DFT results

At the WC level, a neutral vacancy on the Si sublattice (site 2 of 5) in GeSi$_5$ (space group P-6m2) (supercell size: 48 atoms, chemical potential limit: Ge-rich) (remark: doubtful: it includes the strain energy of another functional's geometry) shows a formation energy of 2.49 eV.

At the GGA-PBEsol level, a neutral vacancy on the Ta sublattice (next to 1 C and 2 N) in Ta$_4$CN (space group C2/m) (supercell size: 36 atoms, reference: pure elements) shows a formation energy of 3.67 eV.

At the r2SCAN+rVV10 level, the neutral Au self-interstitial in Ni$_3$Au$_2$CuSn$_6$ (space group P-31m) (supercell size: 36 atoms, reference: pure elements) shows a formation energy of 0.09 eV.

At the r2SCAN+D3(BJ) level, a neutral Nb vacancy (site 1 of 6) in Nb6WC2N5 (space group P1) (28-atom cell, from the pure elements) (remark: doubtful: it includes the strain energy of another functional's geometry) shows a formation energy of 4.30 eV.

According to r2SCAN meta-GGA, the neutral Hf self-interstitial in Hf$_2$CSn (space group R-3m) (supercell size: 28 atoms, reference: pure elements) has a formation energy of 4.58 eV.

According to MACE-MPA-0 (machine-learned potential), a neutral vacancy on the Hg sublattice in a sheet of mercury(II) iodide (HgI$_2$) (supercell size: 24 atoms, chemical potential limit: Hg-rich) has a formation energy of 1.60 eV.

According to DFT-LDA, a neutral Al-on-Ga antisite (site 2 of 2) in GaAlP2 (space group Pmm2) (48-atom cell, from the pure elements) (remark: doubtful: it includes the strain energy of another functional's geometry) has a formation energy of -0.42 eV.

At the r2SCAN+SOC level, a neutral vacancy on the Cu sublattice in Pt$_4$AuCu (space group P4/mmm) (supercell size: 24 atoms, reference: pure elements) (remark: doubtful: it includes the strain energy of another functional's geometry) shows a formation energy of 1.51 eV.

According to r2SCAN-L, a neutral Ar interstitial in Zr3WN6 (space group Cmc21) (40-atom cell, from the pure elements) (remark: doubtful: it includes the strain energy of another functional's geometry) has a formation energy of 7.96 eV.

According to HSE06 hybrid DFT, a neutral O vacancy (next to 2 Ti and 1 V) in TiVO4 (space group Pmc21) (24-atom cell, from the pure elements) (remark: doubtful: it includes the strain energy of another functional's geometry) has a formation energy of 4.94 eV.

According to r2SCAN meta-GGA, a neutral Au-on-Sn antisite (next to 1 Ag, 2 Au and 3 Pd) in Pd$_2$AuAgSn$_4$ (space group P2/m) (supercell size: 32 atoms, reference: pure elements) has a formation energy of 0.81 eV.

According to PET-MAD-S 1.6 (machine-learned potential), a neutral Pt-on-Ca antisite in CaPtAl (space group Pbcm) (24-atom cell, from the pure elements) has a formation energy of 1.11 eV.

At the r2SCAN+SOC level, a neutral vacancy on the Ba sublattice in BaSrGe$_2$ (space group Pmc2$_1$) (supercell size: 32 atoms, reference: pure elements) (remark: doubtful: it includes the strain energy of another functional's geometry) shows a formation energy of 2.13 eV.

At the r2SCAN meta-GGA level, the neutral P self-interstitial in In$_7$AlP$_8$ (space group Fmm2) (supercell size: 32 atoms, reference: pure elements) (remark: doubtful) shows a formation energy of 3.58 eV.

According to optPBE-vdW, a neutral Sr-on-Ba antisite in Ba2Sr7 (space group P-31m) (27-atom cell, Ba-rich) (remark: doubtful: it includes the strain energy of another functional's geometry) has a formation energy of -0.02 eV.

According to r2SCAN meta-GGA, a neutral Ta-on-vanadium antisite in Ta$_4$V$_3$ (space group P6/mmm) (supercell size: 28 atoms, chemical potential limit: V-rich) has a formation energy of 0.45 eV.